PET-MAD-S 1.6 (machine-learned potential) gives RhSn₂ in Fddd (remark: without LO-TO splitting) a highest phonon wavenumber at q = 0 (without LO–TO splitting) of 202 cm⁻¹.
r2SCAN+rVV10 gives C₁₅Bi₂O₁₅W₃ in P1̄ (pressurized to 1.5 GPa) (remark: without LO-TO splitting) a highest phonon wavenumber at q = 0 (without LO–TO splitting) of 2134 cm⁻¹.
r²SCAN predicts that K₃AuS₂ in R32 (remark: without LO-TO splitting) has a highest phonon wavenumber at q = 0 (without LO–TO splitting) of 344 cm⁻¹.
MACE-MPA-0+D3(BJ) (machine-learned potential) predicts that SrMnSeO6 in P312 (remark: without LO-TO splitting) has a highest phonon wavenumber at q = 0 (without LO–TO splitting) of 651 cm⁻¹.
GFN1-xTB (tight binding) predicts that WTiSe₄ in Cmmm (remark: without LO-TO splitting) has a highest phonon wavenumber at q = 0 (without LO–TO splitting) of 262 cm⁻¹.
MACE-MPA-0 (machine-learned potential) predicts that SrCu₂Ga₂ in P4/nmm (remark: without LO-TO splitting) has a highest phonon wavenumber at q = 0 (without LO–TO splitting) of 175 cm⁻¹.
r²SCAN gives BaGe₄O₉ in P321 (remark: without LO-TO splitting) a highest phonon wavenumber at q = 0 (without LO–TO splitting) of 901 cm⁻¹.
GGA-PBEsol gives Li₂RhGa in F4̄3m (biaxial ε∥ = +2.4%, (001) plane) (remark: without LO-TO splitting) a highest phonon wavenumber at q = 0 (without LO–TO splitting) of 435 cm⁻¹.
GGA-PBEsol predicts that SrHg₂P₂ in P3̄m1 (remark: without LO-TO splitting) has a highest phonon wavenumber at q = 0 (without LO–TO splitting) of 227 cm⁻¹.
MACE-MPA-0+D3(BJ) (machine-learned potential) gives NpO₂F₂ in R3̄m (under uniaxial strain of +1% in the [112̄0] direction) (remark: without LO-TO splitting) a highest phonon wavenumber at q = 0 (without LO–TO splitting) of 931 cm⁻¹.
PET-OMAD-S+D3(BJ) (machine-learned potential) predicts that Al₂SeS in P6̄m2 (remark: without LO-TO splitting) has a highest phonon wavenumber at q = 0 (without LO–TO splitting) of 469 cm⁻¹.
SevenNet-0 (machine-learned potential) predicts that La₂Co₄GeSb₃ in P4̄m2 (remark: without LO-TO splitting) has a highest phonon wavenumber at q = 0 (without LO–TO splitting) of 205 cm⁻¹.
MACE-MPA-0 (machine-learned potential) predicts that Ca₃MgO in Pm3̄m (remark: without LO-TO splitting) has a highest phonon wavenumber at q = 0 (without LO–TO splitting) of 220 cm⁻¹.
PET-OMat-S (machine-learned potential) predicts that Mo₄Pd₄AgAu₃ in C2 (remark: without LO-TO splitting) has a highest phonon wavenumber at q = 0 (without LO–TO splitting) of 214 cm⁻¹.
HSE gives La₂Bi₂In₂O in I4/mmm (remark: without LO-TO splitting) a highest phonon wavenumber at q = 0 (without LO–TO splitting) of 388 cm⁻¹.
PET-MAD-S 1.6 (machine-learned potential) gives InGaAl8As4Bi6 in Pm (remark: without LO-TO splitting) a highest phonon wavenumber at q = 0 (without LO–TO splitting) of 348 cm⁻¹.
GGA-PBEsol gives In4B2N4AsP in Cm (remark: without LO-TO splitting) a highest phonon wavenumber at q = 0 (without LO–TO splitting) of 917 cm⁻¹.
PET-OMat-S (machine-learned potential) gives Cd₂Pb₂S₂SeTe in Amm2 (remark: without LO-TO splitting) a highest phonon wavenumber at q = 0 (without LO–TO splitting) of 235 cm⁻¹.
LDA gives β-brass (CuZn) in Pm-3m (remark: without LO-TO splitting) a highest phonon wavenumber at q = 0 (without LO–TO splitting) of 234 cm⁻¹.
LDA gives BaYSe₂Cl in P4/mmm (remark: without LO-TO splitting) a highest phonon wavenumber at q = 0 (without LO–TO splitting) of 369 cm⁻¹.
PET-OMat-S (machine-learned potential) predicts that BaCu₂SiTe₄ in I222 (remark: without LO-TO splitting) has a highest phonon wavenumber at q = 0 (without LO–TO splitting) of 340 cm⁻¹.
PET-OMat-S (machine-learned potential) gives Mg₄Be₃S₆Se in R3m (remark: without LO-TO splitting) a highest phonon wavenumber at q = 0 (without LO–TO splitting) of 600 cm⁻¹.
GGA-PBEsol gives Pt₃Ag₂Cu₂ in C2/m (remark: without LO-TO splitting) a highest phonon wavenumber at q = 0 (without LO–TO splitting) of 200 cm⁻¹.
MACE-MPA-0 (machine-learned potential) predicts that BaScIrO₆ in P312 (remark: without LO-TO splitting) has a highest phonon wavenumber at q = 0 (without LO–TO splitting) of 669 cm⁻¹.